We ran optB88-vdW//rev-vdW-DF2 on the CHNH* fragmentation step giving CH* + NH* on an Ir(111) slab (remark: not checked against measurements) and found that its reaction energy (each species adsorbed separately) is -0.53 eV.
We ran r2SCAN+rVV10//rev-vdW-DF2 on the bond scission of adsorbed CH2NH that gives CH2* and NH* on Si-terminated WSi2(112) with the tetragonal crystal structure (remark: not checked against measurements; the surface itself rearranges) and found that its reaction energy (each species adsorbed separately) is -0.66 eV.
We ran RPBE//rev-vdW-DF2 on the reaction Mo(CO)4* → Mo(CO)3* + CO* on Si-terminated hexagonal MoSi2(10-11) (remark: this method puts whole depositions too far uphill) and found that its reaction energy (each species adsorbed separately) is -1.11 eV.
We ran rev-vdW-DF2 on breakdown of Hf(NH)Br2 already adsorbed on Hf/N-terminated HfN(100) into HfBr2* and NH* (remark: this method puts whole depositions too far uphill; the program warned about an electronic state) and found that its reaction energy (each species adsorbed separately) is 1.54 eV.
When SiIOH* dissociation to OH* + SiI* over the Ru/Si-terminated CsCl-type RuSi(110) slab is calculated with rev-vdW-DF2 (remark: not checked against measurements), the reaction energy (each species adsorbed separately) is 0.73 eV.
We ran r2SCAN+rVV10//rev-vdW-DF2 on the reaction CCCC* → 2 C2* on Mo(321) (remark: not checked against measurements) and found that its reaction energy (each species adsorbed separately) is -1.17 eV.
When the reaction GeCl2(g) → GeCl2* (addition to dangling bonds; the Ge atom bridges the two sites) at two bonded surface atoms (bare Ge and bare Ge) on hydrogen-passivated silicon (110) surface outside the reaction site (1.25 nm² cell) is calculated with r2SCAN+rVV10 (remark: not checked against measurements), the reaction energy (from the separated reactants to the product) is -1.10 eV.
We ran rev-vdW-DF2 on SiI3CH2CHCH2* → CH2CHCH2* + SiI3* on Si-terminated PtSi(011) (lattice parameters b < a < c) (remark: not checked against measurements; a pose with a barely broken bond is lower) and found that its reaction energy (each species adsorbed separately) is -0.56 eV.
We ran RPBE//rev-vdW-DF2 on the loss of one H atom from adsorbed CH3O to the Rh(211) surface, leaving HCHO* and H* (remark: not checked against measurements) and found that its reaction energy (each species adsorbed separately) is 0.00 eV.
When the CH3NH2* fragmentation step giving CH3* + NH2* on an Ni(111) slab is calculated with rev-vdW-DF2 (remark: not checked against measurements), the reaction energy (each species adsorbed separately) is -0.03 eV.
When the reaction Ru(tmm)(CO)2* → Ru(tmm)(CO)* + CO* on Ru(10-15) (tmm: trimethylenemethane) is calculated with rev-vdW-DF2 (remark: this method puts whole depositions too far uphill), the reaction energy (each species adsorbed separately) is -0.38 eV.
We ran RPBE//r2SCAN+rVV10 on the reaction N-H* + SiH(NMe2)3 → N-SiH(NMe2)2* + HNMe2 (first ligand exchange) on AlN (10-10) surface, NH2:Al = 1:1 and H:N = 1:1 in the top layer, NH2 on Al and H on N (0.93 nm² cell) (remark: not checked against measurements; other bonds change too) and found that its reaction energy (from the separated reactants to the separated products) is 0.45 eV, its reaction energy (from the separated reactants to the adsorbed products, before desorption) is 0.60 eV and its desorption energy of the gaseous product is -0.15 eV.
When the etch step HF(g) → F (on 2 Hf) + H (on 1 O) (HF splitting its H-F bond, starting over Hf and O) on bare monoclinic HfO2(001) (1.06 nm² cell) is calculated with rev-vdW-DF2//r2SCAN+rVV10 (remark: not checked against measurements; the surface is metastable, as it has a lower form), the reaction energy (from the separated reactants to the product) is -1.61 eV.
When CH3F* → CH3* + F* on the Si-terminated C54-TiSi2(111) surface is calculated with rev-vdW-DF2 (remark: not checked against measurements), the reaction energy (each species adsorbed separately) is -1.77 eV.
We ran optB88-vdW//r2SCAN+rVV10 on the reaction [C4H12NSi]* + Mo(CO)6 → [C4H12NSi]Mo(CO)5* + CO at a full inhibitor layer of bis(dimethylamino)dimethylsilane (bound by SiMe2(NMe2)2 + H* → SiC4H12N* + C2H7N; 2.1 per nm²), less one molecule per cell, on amorphous SiO2 film surface with an areal OH density of 4.1/nm² (1.45 nm² cell) (remark: not checked against measurements; one patch of a glass that a learned potential made; the reference layer relaxed to a lower form; the slab has a lower form) and found that its reaction energy (from the separated reactants to the adsorbed products) is 0.18 eV and its reaction energy (from the separated reactants to the separated products) is 0.43 eV.
When the reaction Ni(dmap)2* → Ni(dmap)* + dmap* on Al/Ni-terminated NiAl(110) (dmap: 1-dimethylamino-2-propoxide) is calculated with optB88-vdW//rev-vdW-DF2 (remark: this method puts whole depositions too far uphill), the reaction energy (each species adsorbed separately) is -1.29 eV.